First-principles data

Q: What does anisotropic Eliashberg theory in r2SCAN give for hexagonal RhBe6 (P-6m2)?
A: The anisotropic Eliashberg T_c (r2SCAN) is 0.3 K.

Q: What does anisotropic Eliashberg theory in r2SCAN give for orthorhombic Zr2TiMoGa2 (Immm)?
A: The anisotropic Eliashberg T_c (r2SCAN) is 1.0 K.

Q: What does anisotropic Eliashberg theory in r2SCAN give for tetragonal AcRu2In2B (P4/mmm)?
A: The anisotropic Eliashberg T_c (r2SCAN) is 0.0 K.

Task: estimate the anisotropic Eliashberg theory in r2SCAN result for tetragonal Zr2Nb3Se (P4/nmm).
Answer: anisotropic Eliashberg T_c (r2SCAN) 12.5 K

Task: estimate the anisotropic Eliashberg theory in r2SCAN result for Ba3SrPb3Si (Imm2).
Answer: anisotropic Eliashberg T_c (r2SCAN) 0.0 K

Q: What does anisotropic Eliashberg theory in r2SCAN give for tetragonal LaNb3Pb (P4/nmm)?
A: The anisotropic Eliashberg T_c (r2SCAN) is 5.3 K.

Q: What does anisotropic Eliashberg theory in r2SCAN give for trigonal Tc2RuC (P-3m1)?
A: The anisotropic Eliashberg T_c (r2SCAN) is 2.4 K.

Task: estimate the anisotropic Eliashberg theory in r2SCAN result for Ti3ON2 (Immm).
Answer: anisotropic Eliashberg T_c (r2SCAN) 21.7 K

Task: estimate the anisotropic Eliashberg theory in r2SCAN result for cubic ZrCu2Cd (Fm-3m).
Answer: anisotropic Eliashberg T_c (r2SCAN) 0.0 K

Q: What does anisotropic Eliashberg theory in r2SCAN give for tetragonal La2HgH2 (I4/mmm)?
A: The anisotropic Eliashberg T_c (r2SCAN) is 1.0 K.

Q: What does anisotropic Eliashberg theory in r2SCAN give for tetragonal NaPd2H2 (I4/mmm)?
A: The anisotropic Eliashberg T_c (r2SCAN) is 19.3 K.

Q: What does anisotropic Eliashberg theory in r2SCAN give for orthorhombic Ba4NiPtAu2 (Pmm2)?
A: The anisotropic Eliashberg T_c (r2SCAN) is 0.0 K.